First-principles data

| crystal | space group | functional | result |
|---|---|---|---|
| orthorhombic Y4Ni3Ge8 | Pmm2, orthorhombic | DFT-r2SCAN | average Bader volume per Y atom 15.6 Å3; average Bader volume per Ni atom 14.4 Å3; average Bader volume per Ge atom 21.2 Å3 |
| Ba3PdAl10O20 | C2/m | DFT-r2SCAN | average Bader volume per Ba atom 23.7 Å3; average Bader volume per Pd atom 10.6 Å3; average Bader volume per Al atom 3.5 Å3; average Bader volume per O atom 15.3 Å3 |
| monoclinic Fr2Mn3Cl8 | C2/m, monoclinic | r²SCAN+U+rVV10 | average Bader volume per Fr atom 43.0 Å3; average Bader volume per Mn atom 11.5 Å3; average Bader volume per Cl atom 31.7 Å3 |
| EuMg2Si2 | I4/mmm | DFT-r2SCAN | average Bader volume per Eu atom 21.6 Å3; average Bader volume per Mg atom 6.8 Å3; average Bader volume per Si atom 36.1 Å3 |
| monoclinic V2Ni6Rh | C2/m, monoclinic | DFT-r2SCAN | average Bader volume per V atom 9.1 Å3; average Bader volume per Ni atom 11.3 Å3; average Bader volume per Rh atom 15.1 Å3 |
| Ni8As | I4/mmm | DFT-r2SCAN | average Bader volume per Ni atom 10.5 Å3; average Bader volume per As atom 13.6 Å3 |
| monoclinic C5H3CoN8NaO2 | C2/c, monoclinic | r²SCAN+rVV10 | average Bader volume per Na atom 8.3 Å3; average Bader volume per Co atom 9.7 Å3; average Bader volume per C atom 8.4 Å3; average Bader volume per O atom 16.2 Å3; average Bader volume per N atom 14.4 Å3; average Bader volume per H atom 6.1 Å3 |
| tetragonal GdNi2B2C | I4/mmm, tetragonal | DFT-r2SCAN | average Bader volume per Gd atom 14.9 Å3; average Bader volume per Ni atom 11.8 Å3; average Bader volume per B atom 6.5 Å3; average Bader volume per C atom 13.6 Å3 |
| rhombohedral Ni4Be3Si | R-3m, rhombohedral | DFT-r2SCAN | average Bader volume per Ni atom 14.3 Å3; average Bader volume per Be atom 2.1 Å3; average Bader volume per Si atom 10.7 Å3 |
| tetragonal SrAg4Zn2 | I4/mmm, tetragonal | DFT-r2SCAN | average Bader volume per Sr atom 17.7 Å3; average Bader volume per Ag atom 21.2 Å3; average Bader volume per Zn atom 16.0 Å3 |
| rhombohedral ordered Mg0.5Hg0.5S | R3m, rhombohedral | DFT-r2SCAN | average Bader volume per Mg atom 6.5 Å3; average Bader volume per Hg atom 24.9 Å3; average Bader volume per S atom 32.9 Å3 |
| orthorhombic CrMnRu | Imma, orthorhombic | DFT-r2SCAN | average Bader volume per Cr atom 9.9 Å3; average Bader volume per Mn atom 10.4 Å3; average Bader volume per Ru atom 16.3 Å3 |